Q: What does r2SCAN+rVV10 give for Al–Hf–O–N glass (29.1 at.% Al, 10.8 at.% Hf, 49.9 at.% O and 10.2 at.% N) (remark: a learned potential made the glass; this method failed its lab check; its conductivities tend to be low)?
A: The thermal conductivity (Allen-Feldman, 100 K) is 0.386 W/m-K, the thermal conductivity (Allen-Feldman, 150 K) is 0.605 W/m-K, the thermal conductivity (Allen-Feldman, 200 K) is 0.780 W/m-K, the thermal conductivity (Allen-Feldman, 250 K) is 0.913 W/m-K, the thermal conductivity (Allen-Feldman, 400 K) is 1.14 W/m-K and the thermal conductivity (Allen-Feldman, 500 K) is 1.22 W/m-K.

Task: estimate the r2SCAN+rVV10 result for amorphous Hf77Nb23 oxide (remark: a learned potential made the glass; this method failed its lab check; its conductivities tend to be low).
Answer: thermal conductivity (Allen-Feldman, 100 K) 0.393 W/m-K, thermal conductivity (Allen-Feldman, 150 K) 0.545 W/m-K, thermal conductivity (Allen-Feldman, 200 K) 0.663 W/m-K, thermal conductivity (Allen-Feldman, 250 K) 0.752 W/m-K, thermal conductivity (Allen-Feldman, 400 K) 0.899 W/m-K and thermal conductivity (Allen-Feldman, 500 K) 0.946 W/m-K